Relaxed structures from a DFT study of Te on Sb's site at the Sb core of the 30° Shockley partial in GaSb (F-43m)

They can include metastable forms and reference structures, such as a clean host or a free molecule. Learned potentials proposed many of the starting structures, and made any amorphous part.

The defect in the dipole's cell (Ga288Sb287Te, charge -1), relaxed in r2SCAN:
576
Lattice="23.1983 -21.2788 1.0439 21.9976 21.2788 -0.9209 0 0 17.3492" pbc="T T T"
Sb 13.518 10.173 -0.391
Ga 16.043 11.049 -0.251
Ga 31.081 11.091 -0.305
Sb 18.6 6.631 -0.199
Sb 26.134 6.629 -0.164
Ga 21.112 7.509 -0.164
Ga 28.628 7.515 -0.22
Sb 21.089 10.166 -0.176
Sb 28.599 10.169 -0.222
Ga 23.597 11.05 -0.169
Sb 16.072 13.714 -0.22
Ga 26.109 14.598 -0.155
Ga 18.66 3.975 -0.128
Ga 26.202 3.975 -0.108
Sb 23.606 13.707 -0.13
Ga 18.596 14.593 -0.144
Sb 18.661 17.251 -0.055
Sb 26.146 17.254 -0.077
Ga 21.184 18.151 -0.026
Ga 16.357 0.435 0.083
Sb 13.881 -0.469 0.158
Ga 14.007 -3.123 0.305
Ga 29.065 -3.097 0.261
Sb 34.228 -3.879 0.432
Ga 11.583 -6.693 0.546
Ga 34.212 -6.565 0.532
Sb 11.554 -4.057 0.574
Sb 9.082 -7.553 0.657
Ga 6.647 -3.124 0.798
Ga 36.775 -3.038 0.929
Sb 6.794 -0.458 0.941
Ga 4.329 0.454 1.046
Sb 44.59 -0.461 1.176
Ga 42.117 0.445 1.244
Sb 4.581 3.111 1.304
Sb 36.934 -0.392 1.406
Ga 7.13 3.978 1.373
Sb 7.186 6.644 1.468
Ga 37.317 4.055 1.622
Sb 37.356 6.693 1.657
Ga 9.721 7.495 1.682
Ga 12.257 11.094 1.749
Sb 12.322 3.002 1.822
Sb 34.832 3.221 1.825
Ga 32.362 7.57 1.799
Sb 32.344 10.209 1.83
Ga 14.833 3.941 1.947
Sb 14.8 6.611 1.862
Sb 29.888 6.637 1.937
Sb 17.309 10.167 1.932
Ga 29.947 3.982 2.004
Sb 22.375 6.625 2.013
Ga 17.317 7.504 1.954
Ga 24.876 7.507 2.005
Sb 24.847 10.161 1.996
Ga 19.825 11.048 1.989
Ga 27.345 11.047 1.957
Sb 19.843 13.708 2.028
Sb 27.343 13.697 1.998
Ga 22.355 14.596 2.048
Sb 32.52 -0.436 2.13
Sb 19.941 3.089 2.061
Sb 27.463 3.088 2.064
Ga 22.441 3.97 2.074
Sb 22.408 17.254 2.135
Ga 24.917 18.156 2.116
Sb 25.132 -0.455 2.206
Ga 20.102 0.438 2.219
Ga 27.623 0.434 2.165
Ga 22.769 -17.27 2.348
Sb 17.623 -0.455 2.261
Ga 12.473 0.356 2.282
Sb 20.264 -18.168 2.381
Sb 22.836 -14.614 2.428
Ga 25.347 -13.727 2.438
Ga 22.831 -6.642 2.437
Sb 22.77 -3.988 2.366
Ga 17.744 -3.108 2.388
Ga 25.272 -3.107 2.37
Ga 17.85 -13.709 2.494
Sb 17.855 -11.06 2.519
Sb 25.371 -11.069 2.47
Ga 20.353 -10.177 2.472
Ga 27.887 -10.19 2.517
Sb 20.33 -7.525 2.454
Sb 27.879 -7.53 2.49
Ga 15.317 -6.653 2.531
Sb 15.261 -4.002 2.477
Sb 30.353 -3.98 2.474
Ga 32.863 -3.054 2.527
Ga 12.852 -10.214 2.648
Ga 30.394 -6.641 2.572
Sb 32.943 -11.102 2.679
Sb 12.839 -7.576 2.683
Sb 35.478 -7.504 2.737
Ga 34.809 0.707 2.659
Ga 10.324 -3.111 2.77
Ga 7.837 -6.689 2.85
Sb 7.86 -4.051 2.927
Ga 38.011 -6.656 2.981
Sb 38.066 -3.994 3.07
Ga 8.097 0.431 3.109
Ga 40.615 -3.129 3.167
Sb 3.066 -0.452 3.199
Ga 0.589 0.451 3.265
Sb 40.887 -0.474 3.399
Ga 38.422 0.392 3.503
Sb 8.391 3.069 3.546
Sb 10.414 -0.621 3.586
Sb 38.539 3.084 3.733
Ga 36.113 7.564 3.844
Ga 10.965 3.873 3.903
Sb 10.988 6.566 3.885
Sb 13.516 10.174 3.946
Ga 33.626 4.173 3.985
Sb 33.591 6.78 3.98
Ga 13.507 7.492 4
Ga 31.093 11.052 4.028
Sb 18.599 6.627 4.137
Ga 28.634 7.515 4.113
Sb 28.599 10.163 4.113
Ga 16.038 11.057 4.088
Sb 16.061 13.724 4.121
Sb 16.155 3.067 4.151
Sb 31.209 3.092 4.156
Ga 18.657 3.97 4.208
Ga 26.202 3.968 4.227
Sb 26.14 6.622 4.17
Ga 21.109 7.507 4.173
Sb 21.088 10.164 4.159
Ga 23.594 11.049 4.167
Sb 23.603 13.706 4.205
Ga 18.586 14.595 4.2
Ga 26.106 14.597 4.179
Ga 31.277 0.41 4.308
Sb 23.712 3.084 4.252
Sb 18.641 17.254 4.296
Sb 26.15 17.254 4.259
Ga 21.162 18.152 4.318
Sb 21.392 -0.452 4.385
Sb 28.808 -0.456 4.388
Ga 16.369 0.42 4.428
Ga 23.876 0.433 4.366
Sb 24.001 -18.164 4.509
Ga 26.525 -17.266 4.522
Ga 21.507 -3.104 4.523
Sb 13.899 -0.478 4.469
Ga 19.022 -17.274 4.57
Sb 19.085 -14.616 4.643
Sb 26.598 -14.608 4.609
Ga 21.585 -13.727 4.606
Sb 21.601 -11.069 4.637
Ga 24.108 -10.185 4.635
Sb 24.09 -7.529 4.615
Ga 26.6 -6.652 4.643
Ga 19.077 -6.645 4.624
Sb 19.017 -3.994 4.554
Sb 26.544 -3.997 4.563
Ga 29.05 -3.101 4.605
Ga 29.125 -13.733 4.674
Sb 29.158 -11.066 4.699
Ga 16.606 -10.181 4.699
Sb 16.585 -7.534 4.686
Ga 14.007 -3.127 4.658
Sb 14.119 -11.082 4.791
Ga 31.684 -10.182 4.82
Sb 31.698 -7.504 4.766
Sb 34.246 -3.881 4.766
Ga 11.595 -6.736 4.885
Ga 34.219 -6.567 4.866
Sb 11.562 -4.11 4.878
Sb 9.089 -7.585 4.989
Ga 6.648 -3.11 5.116
Ga 36.816 -3.081 5.244
Sb 6.761 -0.439 5.245
Ga 34.898 0.701 5.172
Ga 4.306 0.462 5.387
Sb 44.519 -0.457 5.544
Ga 42.039 0.445 5.629
Sb 4.574 3.116 5.642
Sb 37.18 -0.462 5.689
Ga 7.124 3.988 5.702
Sb 7.183 6.649 5.81
Ga 37.344 4.06 5.917
Sb 37.365 6.697 5.99
Ga 9.72 7.495 6.013
Sb 34.874 3.199 6.074
Ga 12.255 11.095 6.086
Sb 12.315 3.003 6.15
Sb 14.798 6.606 6.195
Ga 32.354 7.572 6.186
Sb 32.344 10.206 6.191
Ga 14.835 3.934 6.275
Ga 29.938 3.983 6.304
Sb 22.378 6.624 6.347
Sb 29.881 6.637 6.277
Ga 17.316 7.5 6.288
Ga 24.878 7.503 6.337
Sb 17.307 10.162 6.265
Sb 24.844 10.156 6.331
Ga 19.824 11.042 6.325
Ga 27.342 11.035 6.292
Sb 27.332 13.684 6.331
Sb 32.746 -0.378 6.411
Sb 19.95 3.088 6.394
Sb 27.456 3.087 6.404
Ga 22.447 3.97 6.41
Sb 19.843 13.7 6.362
Ga 22.353 14.591 6.382
Ga 24.907 18.152 6.442
Ga 20.15 0.44 6.545
Ga 27.575 0.433 6.546
Sb 22.403 17.247 6.466
Sb 17.684 -0.462 6.573
Sb 25.099 -0.459 6.571
Ga 12.606 0.379 6.643
Sb 20.247 -18.167 6.725
Ga 22.756 -17.267 6.69
Sb 22.768 -3.991 6.708
Ga 17.766 -3.115 6.721
Ga 25.268 -3.11 6.711
Sb 22.829 -14.61 6.768
Ga 17.857 -13.707 6.826
Ga 25.341 -13.72 6.778
Sb 25.37 -11.062 6.808
Ga 20.355 -10.178 6.812
Sb 20.33 -7.526 6.797
Sb 27.887 -7.519 6.827
Ga 22.829 -6.644 6.779
Sb 15.289 -4.023 6.8
Sb 30.376 -3.958 6.806
Ga 32.891 -3.015 6.849
Sb 17.857 -11.059 6.859
Ga 27.888 -10.181 6.856
Ga 15.334 -6.672 6.867
Ga 30.407 -6.624 6.905
Sb 32.942 -11.102 7.016
Ga 12.866 -10.258 6.984
Sb 12.869 -7.632 6.999
Sb 35.472 -7.503 7.079
Ga 10.336 -3.293 7.098
Ga 7.826 -6.715 7.17
Ga 38.003 -6.651 7.332
Sb 7.828 -4.076 7.251
Sb 38.045 -3.987 7.438
Ga 40.588 -3.116 7.518
Sb 3.042 -0.457 7.52
Ga 7.931 0.458 7.465
Sb 10.306 -0.683 7.614
Ga 0.587 0.457 7.587
Sb 40.767 -0.451 7.793
Ga 38.281 0.484 7.941
Sb 8.393 3.073 7.878
Sb 38.508 3.145 8.087
Ga 10.981 3.876 8.242
Sb 10.985 6.567 8.219
Ga 36.117 7.547 8.191
Ga 33.641 4.007 8.298
Sb 33.627 6.662 8.308
Ga 13.508 7.493 8.332
Sb 13.516 10.173 8.281
Sb 28.596 10.156 8.45
Ga 16.042 11.049 8.423
Ga 31.079 11.07 8.364
Sb 16.169 3.079 8.481
Sb 31.174 3.119 8.484
Ga 18.67 3.977 8.54
Sb 18.605 6.632 8.472
Sb 26.132 6.624 8.51
Ga 21.115 7.509 8.509
Ga 28.626 7.505 8.453
Sb 21.088 10.165 8.497
Ga 23.595 11.046 8.504
Sb 16.069 13.714 8.454
Sb 23.597 13.703 8.543
Ga 18.592 14.591 8.531
Ga 26.098 14.59 8.512
Ga 31.402 0.476 8.555
Sb 23.711 3.083 8.593
Ga 26.202 3.972 8.567
Sb 18.653 17.25 8.621
Sb 26.126 17.245 8.589
Sb 21.366 -0.454 8.748
Sb 28.909 -0.447 8.689
Ga 16.458 0.439 8.723
Ga 23.846 0.431 8.727
Ga 21.173 18.15 8.652
Sb 24 -18.161 8.844
Sb 14.014 -0.487 8.768
Ga 19.017 -17.268 8.916
Ga 26.521 -17.258 8.856
Sb 26.596 -14.603 8.945
Ga 21.582 -13.724 8.947
Sb 19.015 -3.996 8.9
Sb 26.553 -3.987 8.9
Ga 21.505 -3.106 8.867
Ga 29.064 -3.097 8.937
Sb 19.079 -14.611 8.986
Ga 29.123 -13.73 9.013
Sb 21.603 -11.067 8.978
Sb 29.156 -11.064 9.038
Ga 16.601 -10.193 9.042
Ga 24.11 -10.182 8.975
Sb 16.58 -7.544 9.033
Sb 24.096 -7.525 8.954
Ga 19.072 -6.649 8.969
Ga 26.607 -6.645 8.98
Ga 14.041 -3.145 8.968
Sb 31.693 -7.503 9.105
Sb 34.228 -3.877 9.107
Sb 14.11 -11.09 9.15
Ga 31.682 -10.181 9.156
Ga 11.617 -6.824 9.185
Ga 34.211 -6.564 9.207
Sb 11.629 -4.213 9.176
Sb 9.084 -7.578 9.316
Ga 6.619 -3.13 9.441
Ga 36.775 -3.037 9.604
Sb 6.66 -0.453 9.599
Ga 4.221 0.476 9.721
Sb 44.564 -0.462 9.872
Ga 42.099 0.446 9.931
Sb 4.567 3.119 9.976
Ga 7.128 3.978 10.04
Sb 36.938 -0.391 10.083
Sb 7.181 6.643 10.147
Ga 37.318 4.054 10.305
Sb 37.357 6.692 10.348
Ga 9.719 7.493 10.35
Ga 12.257 11.093 10.422
Sb 12.361 3.038 10.48
Sb 34.832 3.221 10.502
Sb 14.812 6.629 10.529
Ga 32.362 7.568 10.475
Sb 32.344 10.206 10.505
Sb 10.354 -0.677 10.595
Ga 14.867 3.967 10.608
Sb 29.888 6.637 10.613
Ga 17.329 7.513 10.625
Sb 17.313 10.173 10.606
Ga 27.345 11.041 10.627
Sb 19.944 3.089 10.735
Sb 27.463 3.088 10.74
Ga 22.443 3.971 10.748
Ga 29.947 3.981 10.68
Sb 22.376 6.625 10.687
Ga 24.877 7.505 10.68
Sb 24.846 10.159 10.669
Ga 19.829 11.051 10.663
Sb 19.843 13.71 10.703
Sb 27.338 13.691 10.661
Ga 22.355 14.595 10.723
Sb 32.521 -0.436 10.805
Ga 27.623 0.435 10.845
Sb 22.404 17.252 10.81
Ga 24.911 18.152 10.784
Sb 17.632 -0.455 10.943
Sb 25.133 -0.454 10.892
Ga 12.723 0.422 10.868
Ga 20.11 0.44 10.906
Ga 22.761 -17.266 11.027
Sb 22.772 -3.988 11.047
Ga 25.273 -3.107 11.049
Sb 20.257 -18.168 11.06
Sb 22.831 -14.611 11.106
Ga 25.342 -13.723 11.118
Sb 25.369 -11.066 11.148
Sb 20.332 -7.526 11.137
Ga 22.833 -6.643 11.117
Sb 15.282 -4.016 11.141
Sb 30.353 -3.979 11.149
Ga 17.761 -3.108 11.064
Ga 17.851 -13.71 11.174
Sb 17.856 -11.061 11.202
Ga 20.354 -10.178 11.152
Ga 27.884 -10.186 11.195
Sb 27.878 -7.527 11.167
Ga 15.323 -6.666 11.207
Ga 30.394 -6.64 11.247
Ga 32.862 -3.054 11.203
Ga 12.855 -10.224 11.34
Ga 10.339 -3.245 11.27
Ga 34.811 0.707 11.335
Sb 32.942 -11.103 11.352
Sb 12.844 -7.585 11.373
Sb 35.478 -7.505 11.411
Ga 7.834 -6.709 11.503
Sb 7.848 -4.068 11.558
Ga 38.01 -6.657 11.656
Sb 38.064 -3.995 11.747
Ga 8.13 0.441 11.652
Ga 40.614 -3.131 11.846
Sb 3.046 -0.458 11.892
Ga 0.575 0.453 11.96
Sb 40.883 -0.476 12.087
Ga 38.419 0.389 12.188
Sb 8.434 3.06 12.196
Sb 38.54 3.08 12.413
Ga 36.109 7.576 12.533
Ga 11 3.883 12.57
Sb 10.995 6.574 12.553
Sb 13.519 10.177 12.62
Ga 33.627 4.176 12.662
Sb 33.59 6.784 12.659
Ga 13.516 7.496 12.671
Ga 31.097 11.063 12.701
Sb 16.154 3.087 12.824
Sb 31.21 3.094 12.833
Sb 18.6 6.629 12.811
Sb 26.142 6.626 12.846
Ga 21.111 7.508 12.848
Ga 28.636 7.522 12.788
Sb 21.09 10.165 12.834
Sb 28.602 10.173 12.787
Ga 16.041 11.059 12.763
Ga 23.598 11.05 12.842
Sb 16.063 13.726 12.797
Ga 26.114 14.596 12.849
Sb 23.711 3.087 12.929
Ga 18.665 3.973 12.883
Ga 26.202 3.971 12.903
Sb 23.609 13.707 12.879
Ga 18.589 14.595 12.877
Sb 26.157 17.254 12.922
Ga 31.28 0.412 12.984
Sb 18.645 17.253 12.973
Ga 21.167 18.151 12.997
Sb 13.842 -0.487 13.114
Sb 28.811 -0.455 13.065
Sb 21.378 -0.449 13.079
Ga 16.326 0.441 13.076
Ga 23.868 0.435 13.051
Sb 23.999 -18.163 13.185
Ga 19.021 -17.274 13.249
Ga 26.524 -17.265 13.199
Sb 19.014 -3.989 13.24
Sb 26.545 -3.996 13.241
Ga 21.505 -3.102 13.204
Sb 19.085 -14.617 13.322
Sb 26.597 -14.608 13.286
Ga 21.585 -13.727 13.285
Sb 21.603 -11.07 13.316
Ga 24.108 -10.185 13.314
Sb 24.092 -7.529 13.294
Ga 26.601 -6.65 13.32
Ga 19.073 -6.642 13.305
Ga 14.022 -3.135 13.302
Ga 29.051 -3.1 13.282
Ga 29.124 -13.733 13.351
Sb 29.158 -11.066 13.375
Ga 16.604 -10.176 13.38
Sb 16.579 -7.529 13.372
Sb 31.698 -7.505 13.44
Sb 34.245 -3.883 13.441
Sb 14.112 -11.066 13.491
Ga 31.684 -10.184 13.494
Ga 11.562 -6.654 13.525
Ga 34.219 -6.569 13.541
Sb 11.534 -3.99 13.5
Sb 9.081 -7.568 13.656
Ga 6.666 -3.139 13.768
Ga 34.896 0.701 13.848
Ga 36.815 -3.084 13.921
Sb 6.9 -0.475 13.854
Ga 4.408 0.45 14.01
Sb 44.525 -0.46 14.238
Ga 42.044 0.444 14.315
Sb 4.598 3.108 14.305
Sb 37.175 -0.465 14.369
Ga 7.147 3.968 14.368
Sb 7.193 6.636 14.475
Ga 37.344 4.059 14.594
Sb 37.366 6.696 14.668
Ga 9.726 7.494 14.687
Sb 12.319 3.036 14.834
Sb 34.873 3.199 14.75
Ga 12.257 11.094 14.762
Sb 14.8 6.616 14.873
Ga 32.356 7.586 14.862
Sb 17.311 10.166 14.941
Sb 32.341 10.224 14.869
Ga 14.847 3.948 14.958
Ga 29.939 3.99 14.979
Sb 22.378 6.626 15.024
Sb 29.883 6.646 14.953
Ga 17.32 7.504 14.964
Ga 24.88 7.508 15.013
Sb 24.849 10.163 15.006
Ga 19.829 11.045 15
Ga 27.349 11.048 14.968
Sb 19.851 13.704 15.037
Sb 27.343 13.7 15.007
Sb 32.747 -0.379 15.086
Sb 19.942 3.091 15.074
Sb 27.457 3.091 15.079
Ga 22.444 3.971 15.087
Ga 22.364 14.595 15.057
Sb 22.423 17.253 15.14
Ga 24.935 18.157 15.118
Sb 25.101 -0.457 15.247
Ga 20.091 0.439 15.222
Ga 27.577 0.437 15.222
Sb 17.6 -0.449 15.259
Ga 12.637 0.426 15.288
Sb 20.251 -18.168 15.402
Ga 22.76 -17.27 15.368
Sb 22.831 -14.613 15.445
Sb 22.767 -3.99 15.385
Ga 17.744 -3.102 15.396
Ga 25.267 -3.109 15.388
Ga 17.857 -13.705 15.503
Ga 25.343 -13.723 15.457
Sb 17.857 -11.057 15.536
Sb 25.373 -11.064 15.485
Ga 20.355 -10.176 15.488
Ga 27.89 -10.181 15.531
Sb 20.33 -7.525 15.474
Sb 27.889 -7.519 15.502
Ga 15.313 -6.652 15.541
Ga 22.829 -6.643 15.455
Sb 15.262 -4 15.483
Sb 30.377 -3.959 15.481
Ga 32.891 -3.015 15.525
Ga 30.408 -6.625 15.58
Sb 32.944 -11.103 15.689
Ga 12.842 -10.179 15.661
Sb 12.818 -7.529 15.681
Sb 35.473 -7.504 15.754
Ga 10.322 -3.232 15.756
Ga 7.84 -6.697 15.851
Sb 7.829 -4.051 15.93
Ga 38.004 -6.653 16.007
Sb 38.046 -3.988 16.113
Ga 7.994 0.461 16.107
Ga 40.59 -3.118 16.194
Sb 3.138 -0.454 16.176
Te 10.39 -0.627 16.289
Ga 0.656 0.449 16.25
Sb 40.764 -0.454 16.471
Ga 38.279 0.482 16.617
Sb 8.414 3.076 16.553
Sb 38.511 3.141 16.76
Ga 10.991 3.884 16.946
Sb 10.986 6.574 16.896
Ga 36.111 7.564 16.854
Ga 33.64 4.011 16.972
Sb 33.626 6.667 16.981
Ga 13.509 7.493 17.015
Ga 31.404 0.478 17.228
Sb 16.154 3.08 17.169
Sb 31.175 3.121 17.157
Sb 23.71 3.086 17.268
Sb 21.349 -0.452 17.408
Sb 28.913 -0.447 17.361
Ga 23.835 0.433 17.392
Sb 24.017 -18.165 17.514
Ga 26.54 -17.273 17.529
Ga 21.494 -3.104 17.538
Ga 19.02 -17.269 17.591
Sb 26.606 -14.614 17.617
Ga 21.584 -13.725 17.622
Ga 24.111 -10.182 17.649
Sb 24.098 -7.526 17.628
Ga 19.063 -6.643 17.637
Sb 19.001 -3.99 17.571
Sb 26.555 -3.988 17.574
Sb 19.081 -14.612 17.659
Ga 29.132 -13.738 17.682
Sb 21.605 -11.068 17.651
Sb 29.16 -11.07 17.708
Ga 16.596 -10.182 17.713
Sb 16.569 -7.532 17.703
Ga 26.609 -6.645 17.654
Sb 14.1 -11.068 17.805
Ga 31.684 -10.184 17.831
Sb 31.694 -7.505 17.779
